Computed values

Calculations on one N2 molecule in hydrogenated amorphous silicon carbonitride (SiCN:H) with 39% H (modelled as Si36N22C28H54) (at one cell's bottleneck, centred 1.94 Å from the nearest atom of the undisturbed glass, closest contact N to H 2.20 Å) with r²SCAN+rVV10 (remark: the glass is a bond-switching model; a lower path may be missing) yield a jump length across the barrier of 5.1 Å, a largest net host-atom displacement for the hop across the barrier of 1.0 Å, an energy barrier for that single jump from its higher-energy side at coarser settings of 0.39 eV and a ΔE‡ for that one hop from the deeper to the shallower site (coarser settings) of 0.59 eV.
Calculations on one NH3 molecule in SiO2 glass with six Si atoms per OH group (represented by Si36O75H6) (at the bottleneck of one simulation cell, within a ring of 9 Si and 9 O, centered 1.73 Å from the nearest atom of the unperturbed glass, shortest contact H···O 1.88 Å) with r²SCAN+rVV10 (remark: the glass is a bond-switching model) yield a jump length across the barrier of 3.4 Å, a largest net host-atom displacement for the hop across the barrier of 0.4 Å, an energy barrier for that single jump from its higher-energy side at coarser settings of 0.34 eV and a ΔE‡ for that one hop from the deeper to the shallower site (coarser settings) of 0.47 eV.
Calculations on one HCl molecule in densified amorphous SiO2 (at one cell's bottleneck, in a ring of 7 Si and 7 O atoms, centred 1.89 Å from the nearest atom of the undisturbed glass, closest contact H to O 1.53 Å) with r²SCAN+rVV10 (remark: the glass is a bond-switching model; for the intact gas, which may also react with the glass) yield a jump length across the barrier of 4.3 Å, a largest net host-atom displacement for the hop across the barrier of 0.9 Å, an energy barrier for that single jump from its higher-energy side at coarser settings of 1.44 eV and a ΔE‡ for that one hop from the deeper to the shallower site (coarser settings) of 1.51 eV.
Calculations on one Ar atom in porous organosilicate glass (SiCOH) with two methyl groups to three Si (modelled as Si27C18O45H54) (at one cell's bottleneck, centred 2.87 Å from the nearest atom of the undisturbed glass, closest contact Ar to H 2.98 Å) with r²SCAN+rVV10 (remark: the glass is a bond-switching model; the top is approximate, as no saddle converged) yield a jump length across the barrier of 3.0 Å, a largest net host-atom displacement for the hop across the barrier of 0.2 Å, an energy barrier for that single jump from its higher-energy side at coarser settings of 0.01 eV and a ΔE‡ for that one hop from the deeper to the shallower site (coarser settings) of 0.07 eV.